Simulation summary

At the hybrid DFT (HSE06) level, the (11-20) surface of BaZnGa (P63/mmc) (4.4 Å film) shows a work function φ of 2.78 eV.

At the N12 level, a (001)-cut slab of BiSnPt2 (~15 Å slab cut parallel to {10-10} of the hexagonal parent structure, with Sb occupying the outermost Bi sites) shows a work function φ of 4.40 eV.

At the HISS level, a (001)-cut slab of MoTa3 (~11 Å slab cut parallel to the {332} planes of the cubic parent structure) shows a work function φ of 3.97 eV.

At the DFT (PBEsol) level, the (11-20) rhombohedral NiRuTa2Si2 surface (R3m, rhombohedral) (8.1 Å thick film) shows a work function φ of 4.42 eV.